## Pt4/Ru(0001), before reaction with the surface
r2SCAN+rVV10 results
remark: this method missed its lab check; a larger cell may hold a lower, longer shape
energy of the heaped or upright form less the flat-lying form: 1.21 eV

## 6-atom Rh cluster on bare β-Si3N4(0001), before reaction with the surface
HSE06+D3(BJ)//r2SCAN+rVV10 results
remark: the same calculation in r2SCAN+rVV10 missed its lab check; a larger cell may hold a lower, longer shape; rests on an intact structure that is metastable against reacting with the surface; the surface is metastable, as it has a lower form
energy of the heaped or upright form less the flat-lying form: 1.34 eV

## 4-atom Mo cluster on bare Si0.5Ge0.5(100), with buckled dimers (p(2×2)), before reaction with the surface
rev-vdW-DF2 results
remark: the same calculation in r2SCAN+rVV10 missed its lab check; may include a change of the surface itself; an atom lies within the surface; a much lower form may have been missed; rests on an intact structure that is metastable against reacting with the surface; the heaped form may be barely stable, or a saddle; the flat form isn't level
energy of the heaped or upright form less the flat-lying form: 0.69 eV

## Ir_4 on single-layer MoSe2, before reaction with the surface
PBEsol results
remark: the same calculation in r2SCAN+rVV10 missed its lab check
energy of the heaped or upright form less the flat-lying form: -1.54 eV

## 1T-SnS2-monolayer-supported Ru2 cluster, before reaction with the surface
HSE06+D3(BJ)//r2SCAN+rVV10 results
remark: the same calculation in r2SCAN+rVV10 missed its lab check; a much lower form may have been missed; rests on an intact structure that is metastable against reacting with the surface; its magnetic state differs between methods
energy of the heaped or upright form less the flat-lying form: -0.73 eV

## Ir6/Cu(100), before reaction with the surface
RPBE results
remark: the same calculation in r2SCAN+rVV10 missed its lab check; a larger cell may hold a lower, longer shape
energy of the heaped or upright form less the flat-lying form: 1.31 eV

## Cu5/Ag(111), before reaction with the surface
RPBE results
remark: the same calculation in r2SCAN+rVV10 missed its lab check
energy of the heaped or upright form less the flat-lying form: 0.08 eV

## cluster of 4 Au atoms on the clean Ti termination of TiN(111), before reaction with the surface
RPBE results
remark: the same calculation in r2SCAN+rVV10 missed its lab check; the program warned about an electronic state; the slab's magnetism may be an artefact
energy of the heaped or upright form less the flat-lying form: 1.32 eV

## a 5-atom Al cluster on Rh(111), unreacted with the surface
RPBE results
remark: the same calculation in r2SCAN+rVV10 missed its lab check; a larger cell may hold a lower, longer shape
energy of the heaped or upright form less the flat-lying form: 1.69 eV

## 4-atom In cluster on a free-standing MoS2 monolayer with 1/16 of the top-layer S atoms removed, before reaction with the surface
r2SCAN+rVV10 results
remark: this method missed its lab check; the flat form isn't level
energy of the heaped or upright form less the flat-lying form: 0.40 eV

## a 3-atom Ru cluster on bare RuAl(110), unreacted with the surface
RPBE results
remark: the same calculation in r2SCAN+rVV10 missed its lab check
energy of the heaped or upright form less the flat-lying form: 1.37 eV

## 6-atom antimony nucleus on the clean monoclinic HfO2(-111) surface, before reaction with the surface
PBEsol results
remark: the same calculation in r2SCAN+rVV10 missed its lab check; a larger cell may hold a lower, longer shape; the flat form isn't level
energy of the heaped or upright form less the flat-lying form: -1.07 eV

## 1T-HfS2-monolayer-supported Ag4 cluster, before reaction with the surface
r2SCAN+rVV10 results
remark: this method missed its lab check
energy of the heaped or upright form less the flat-lying form: -0.54 eV

## Cu2 cluster adsorbed on clean RuO2(110), before reaction with the surface
RPBE results
remark: the same calculation in r2SCAN+rVV10 missed its lab check; the slab's magnetism may be an artefact
energy of the heaped or upright form less the flat-lying form: 1.62 eV

## W5/Ti(0001), before reaction with the surface
PBEsol results
remark: the same calculation in r2SCAN+rVV10 missed its lab check; the program warned about an electronic state; the slab's magnetism may be an artefact
energy of the heaped or upright form less the flat-lying form: 0.81 eV

## Ag3 cluster adsorbed on clean TaC(100), before reaction with the surface
r2SCAN+rVV10 results
remark: this method missed its lab check
energy of the heaped or upright form less the flat-lying form: 0.40 eV

## a 5-atom Sn cluster on bare β-Mo2N(001), unreacted with the surface
r2SCAN+rVV10 results
remark: this method missed its lab check; the slab's magnetism may be an artefact
energy of the heaped or upright form less the flat-lying form: 0.90 eV

## In 5-atom cluster on α-cristobalite SiO2(101) with 4.9 F per square nanometre, before reaction with the surface
r2SCAN+rVV10 results
remark: this method missed its lab check
energy of the heaped or upright form less the flat-lying form: -0.02 eV

## 5-atom Au cluster on the hydroxylated α-Al2O3(0001) surface (bridging OH density 15.3 nm⁻²), before reaction with the surface
PBEsol results
remark: the same calculation in r2SCAN+rVV10 missed its lab check; a larger cell may hold a lower, longer shape; the flat form isn't level
energy of the heaped or upright form less the flat-lying form: -0.56 eV

## ruthenium cluster (n = 3) on a bare alpha-phase MoO3(010) substrate, before reaction with the surface
r2SCAN+rVV10 results
remark: this method missed its lab check; an atom lies within the surface
energy of the heaped or upright form less the flat-lying form: 0.84 eV

## In3 cluster adsorbed on clean GaN(10-10), before reaction with the surface
rev-vdW-DF2 results
remark: the same calculation in r2SCAN+rVV10 missed its lab check
energy of the heaped or upright form less the flat-lying form: 1.05 eV

## a 2-atom Pd cluster on monolayer h-BN, unreacted with the surface
r2SCAN+rVV10 results
remark: this method missed its lab check
energy of the heaped or upright form less the flat-lying form: 0.62 eV

## 5-atom Ag cluster on the clean buckled-dimer Ge(100)-p(2×2) surface, before reaction with the surface
r2SCAN+rVV10 results
remark: this method missed its lab check; may include a change of the surface itself; an atom lies within the surface
energy of the heaped or upright form less the flat-lying form: 0.70 eV

## Rh5 cluster adsorbed on clean AlN(10-10), before reaction with the surface
PBEsol results
remark: the same calculation in r2SCAN+rVV10 missed its lab check; a larger cell may hold a lower, longer shape
energy of the heaped or upright form less the flat-lying form: -0.06 eV